{"compound": "alpha-quartz germanium(IV) oxide", "system": "hafnium–silicon complex (HfGe–SiGe), charge +1, spin 1/2, about C1 symmetry, nucleus: O with 1 Si at 1.61 Å and 1 Ge at 1.76 Å, 2.57 Å from the atom with the most spin", "method": "r2SCAN on HSE06 geometries", "remark": "HSE06, which gave the structure, may spread the hole too far", "quadrupolar coupling constant χ of oxygen-17 [MHz]": -5.45, "integrated spin magnetization in the atom's Voronoi volume [electrons]": 0.050}
{"compound": "boron nitride (BN)", "space_group": "No. 216", "system": "magnesium–hydrogen complex (Mg_B–Hᵢ), charge -1, spin 1/2, about C3v symmetry, nucleus: N with 4 B at 1.54 to 1.61 Å, 1.83 Å from the atom with the most spin, mean of 3 alike", "method": "DFT-HSE06", "remark": "this charge is never the stable one", "integrated p spin density inside the atomic PAW sphere [electrons]": 0.034}
{"compound": "amorphous InGaZnO_x (In/Ga/Zn molar ratio 1/1/4)", "system": "Ga atom (neighbours O at 1.89, 1.90, 1.94, 1.98 and 2.08 Å; nearest metal Zn at 3.20 Å; 2.57 Å from the defect) at interstitial H (charge +1; as a hydroxyl; nearest metals Zn at 2.3 Å, Ga at 2.4 Å, Zn at 2.5 Å, Ga at 2.6 Å and Zn at 3.1 Å)", "method": "r2SCAN ΔSCF", "remark": "not checked against measurements; a learned potential made the glass; includes a lasting rearrangement of the glass; without the cell's charged background, about 0.2 eV higher per unit of positive charge", "Ga 2p XPS binding energy shift vs. the mean over Ga atoms in the defect-free film [eV]": 0.49}
{"compound": "reaction in water of the OH⁻ anion with the silicon nitride model compound Si(OH)₃-NHSiH₃ to break the Si–N bond", "system": "no further explicit waters, etchant at 1 mol/L, associative path", "method": "ωB97M-V/C-PCM//B3LYP-D4", "remark": "this method missed its lab check; with so few waters the separated reactants lie too high, so the etchant seems too reactive", "ΔG(separated reactants → reactant complex) at 25 °C [kJ mol⁻¹]": -70.1, "Gibbs free energy of the first transition state (Si-O bond formation) relative to the separated reactants at 25 °C [kJ mol⁻¹]": -18.8, "Gibbs energy of the addition intermediate at 25 °C measured from the isolated reactants [kJ mol⁻¹]": -61.3, "ΔG_TS2 (Si-N breaking + H transfer, T = 25 °C, relative to the free reactants) [kJ mol⁻¹]": -10.9, "ΔG(separated reactants → product complex) at 25 °C [kJ mol⁻¹]": -72.5}
{"compound": "gas-phase oxidative addition CuCp + CH3OH → CuH(CH3O)Cp", "method": "CCSD(T)//ωB97X-D3(BJ)", "remark": "the same calculation in ωB97M-V missed its lab check on transition metals' reaction enthalpies; a species has a lower, rearranged form", "enthalpy of reaction at 298 K [kJ mol⁻¹]": 41.4}
{"compound": "rutile tin(IV) oxide", "space_group": "No. 136", "system": "tantalum–zinc complex (TaSn–ZnSn), charge +1, spin 1, about C1 symmetry, nucleus: Sn with 6 O at 2.02 to 2.19 Å, 4.93 Å from the atom with the most spin", "method": "PBEsol on HSE06 geometries", "remark": "not a gapped ground state in this method; the isotropic part lacks core polarization", "isotropic ¹¹⁹Sn hyperfine coupling constant A_iso [MHz]": 97.6, "anisotropic part (A∥ − a)/2 of the ¹¹⁹Sn hyperfine interaction [MHz]": 1.64}
{"compound": "zinc telluride (ZnTe)", "space_group": "No. 216", "system": "in tension along [111], other stresses relaxed", "method": "HSE06 on r2SCAN geometries", "remark": "the same calculation in r2SCAN missed its lab check", "theoretical tensile strength (estimated at the strain of the r2SCAN stress peak) [GPa]": 7.29}
{"compound": "amorphous indium-zinc oxide (1:2 In:Zn)", "system": "O atom (bonded to 2 In and 1 Zn; to 2 In and 2 Zn without the defect; 2.63 Å from the defect) at an O vacancy holding one H (charge +1; as H on metal; the missing O was bonded to 3 In and 2 Zn; nearest metals Zn at 1.9 Å, In at 2.1 Å, In at 2.5 Å, In at 2.7 Å and Zn at 2.7 Å)", "method": "DFT-r2SCAN", "remark": "not checked against measurements; a learned potential made the glass; without the cell's charged background, about 0.2 eV higher per unit of positive charge; with the core hole its sign may differ", "initial-state ΔBE(O 1s) vs. the O mean in the defect-free film [eV]": -0.22, "O 1s BE shift (initial state only, same atom, defective minus pristine) [eV]": -0.19}
{"compound": "aqueous oxidation of the Si-Si bond of SiH(OSiH3)2-SiH3 (a cluster model of silicon's native oxide) by peracetic acid with HF", "system": "3 further explicit waters, etchant at 1 mol/L, its parts already together, multistep oxidation", "method": "ωB97M-V/C-PCM//B3LYP-D4", "remark": "this method missed its lab check; the change with temperature is unreliable", "per-bond log10 TST rate (rate in s⁻¹) for 1 M preassociated etchant at T = 80 °C": -3.8}
{"compound": "a bilayer of α-In2Se3-type Al2Se3 (fourfold side up) on α-In2Se3-type Al2Se3 (fourfold side down) with its upper layer shifted 5/6 of the cell's long diagonal from AbBcA AbCcA stacking", "system": "sites lettered from the bottom, anions in capitals, AbBcA BcAaB is at 1/3", "method": "r2SCAN+rVV10", "remark": "not checked against measurements", "energy relative to AbBcA BcAaB stacking [meV per unit cell]": 44.16, "interlayer spacing d (between the facing atomic planes) [Å]": 3.637}
{"compound": "a bilayer of SnSSe (S-Sn-Se from the bottom) on SnSe2 in AbC BaC stacking", "system": "sites lettered from the bottom, anions in capitals, strained to a common lattice", "method": "DFT (LDA)", "remark": "not checked against measurements", "stacking energy with respect to AbC AcB [meV per unit cell]": -9.29, "interlayer spacing d (between the facing atomic planes) [Å]": 2.656, "electrostatic potential offset between vacuum plateaus (top minus bottom) [mV]": 99.4, "interlayer shear phonon frequency with the layers treated as rigid [cm-1]": 23.4, "layer-breathing mode (LBM) frequency for rigid layers [cm-1]": 31.2}
{"compound": "amorphous indium-gallium oxide (2:1 In:Ga)", "system": "O atom (bonded to 3 Ga at 1.84 to 2.13 Å), defect-free, quenched sample 3", "method": "HSE06 on r2SCAN geometries", "remark": "such values missed their lab check; a learned potential made the glass", "C_Q(¹⁷O) [MHz]": 5.13}
{"compound": "O interstitial at the a-SiO₂/a-InGaZnO₄ interface, structural model 2", "system": "5.2 Å into the amorphous InGaZnO4 from interface 2, bonded to 1 O at charge +2, bonded to 1 Si + 2 Zn at charge -2", "method": "HISS", "remark": "one site in one model; a metastable level in HSE06; the defect moves or rebonds away from this site; its depth differs with its charge; the same calculation in HSE06 missed its lab check", "trap energy ET − EV for the 0/-1 transition, with respect to the a-InGaZnO₄ valence band [eV]": 2.16}
{"compound": "ZnSnO₃ glass", "system": "reaction Sn-O + HF → Sn-F + H-O of one molecule with one Sn-O bond, at one 2.03 Å bond picked for a low product, with the attacked Sn bonded to 5 O, and the leaving O to 3 Sn at angles of 114° and 144° to the bond, before the molecule comes", "method": "r2SCAN+rVV10", "remark": "a learned potential made the glass", "net Bader charge of the tin atom under attack [e]": 2.46, "Bader charge of the leaving oxygen [e]": -1.28}
{"compound": "hydroxylated anatase TiO2(001), with 4.7 terminal OH per nm²", "system": "surface Ti atom (bonded to 6 O; 1.5 Å below the adsorbate-free surface's top heavy atom) beside intact adsorbed SiCl4, coverage 0.78 per nm²", "method": "PBEsol ΔSCF on r2SCAN+rVV10 geometries", "remark": "its lab check passed, but had no case like this; the real surface's full reconstruction is left out; its calibration, in a metal, may not carry over; less sure, as electrons probably drifted into a level that the hole pulls down; less sure for a transition metal in a compound", "Ti 2p3/2 core-level binding energy (CLBE, from the surface's pre-adsorption vacuum level, aligned to one measured peak) [eV]": 462.90}
{"compound": "single Nb adatom, θ-TaN(0001) with full NH coverage in place of the next N", "method": "RPBE", "remark": "the same calculation in r2SCAN+rVV10 missed its lab check on barriers; the adatom is metastable, as it's lower once it enters or rearranges the surface; it has partly or wholly broken a bond of the surface; an idealized termination", "lowest hopping diffusion barrier [eV]": 1.922}
{"compound": "Pca2₁ Hf₀.₅Zr₀.₅O₂:N (3.12% anion-site substitution, 1.56% of O sites vacant for charge compensation)", "system": "clamped to the polar phase's (111) plane at 0% biaxial strain, in its own lowest orientation, one quasi-random Hf16Zr16O61N2 cell", "method": "r2SCAN+rVV10", "remark": "not checked against measurements", "calculated energy band gap (counting any defect levels) [eV]": 3.7}
{"compound": "CaF₂(111) surface", "system": "ligand transfer F* + Hacac → acac* + HF, which hands acac to a top Ca atom (originally bonded to 7 F), 1.52 nm² cell", "method": "r2SCAN+rVV10", "atomic charge of the reacting F atom at the transition state from Bader analysis [e]": -0.79, "atomic charge of the reacting H atom at the transition state from Bader analysis [e]": 0.69, "atomic charge of the reacting O atom at the transition state from Bader analysis [e]": -1.25}
{"compound": "V_O near the interfaces of a ZrO₂/SiO₂ bilayer on Si(001)", "system": "2.3 Å into the amorphous SiO2 from interface 3, the second interface of SiO2 with ZrO2, at a site bonded to 2 Si", "method": "TASK", "remark": "one site in one model; one charge is only metastable; not converged with the cell's size; the same calculation in HSE06 missed its lab check", "ε(+1/0) − E_VBM, Si [eV]": -1.47}
{"compound": "gas-phase dissociative ionization e⁻ + Co(MeCp)(chd) → Co(MeCp) + chd⁺ + 2 e⁻", "system": "chd: 1,3-cyclohexadiene", "method": "r2SCAN-D4//ωB97X-D3(BJ)", "remark": "not checked against measurements; the double hybrid and the other functionals disagree", "thermodynamic energy threshold E_thr at 0 K [eV]": 11.06}
{"compound": "trinickel aluminide (Ni₃Al)", "space_group": "No. 221", "system": "V_Al–Br complex, Br next to 12 Ni, including the vacancy's formation, Br taken from Br2 gas, removed Al referred to the pure element", "method": "r2SCAN+rVV10 on rescaled r2SCAN geometries", "remark": "not checked against measurements; run without spin, though r2SCAN would give the crystal moments", "solution energy E_sol excluding zero-point energy [eV]": 4.13, "solution energy including r2SCAN zero-point energy [eV]": 4.13}
{"compound": "HF₂⁻-induced splitting of GaCl₂(H₂O)-OGa(OH)₂(H₂O) (Ga₂O₃ model cluster) at its Ga–O bond under aqueous conditions", "system": "3 further explicit waters, etchant at 1 mol/L, a path on which the metal first binds the new group", "method": "B3LYP-D4/C-PCM", "remark": "this method missed its lab check; another path, with a much lower barrier, may be taken instead; the metal has fewer neighbors than in many solids, so may react far more easily than its film; the metal may hold too few waters; ωB97M-V's barriers on metals are below measured ones; forms with a further bridge, which can be much lower, were left out", "G(top) − G(bottom) at 25 °C for the two points that set the ωB97M-V barrier [kJ mol⁻¹]": 28.8}
{"compound": "Ni interstitial in a-Y₂Si₂O₇", "system": "charge +2, mean over cells' lowest sites", "method": "DFT-r2SCAN", "remark": "this method missed its lab check; a learned potential made the glass", "nearest-neighbour distance from Ni [Å]": 1.98}
{"compound": "hydroxylated monoclinic HfO2(001), with 7.6 bridging OH per nm², then modified (OH replaced by Cl: 1.9 per nm²)", "system": "recoil ejection of HfCl from the surface, kick along the outward normal to the group HfCl as a whole, which has 5 Hf-O bonds to the surface and whose Hf lies 2.25 Å below the highest atom, 1.06 nm² cell at 0 K, one trajectory after a recoil of 20.37 eV", "method": "r2SCAN molecular dynamics", "remark": "may be off, as the trajectory didn't conserve energy well", "potential energy change at 301.93 fs [eV]": 13.06}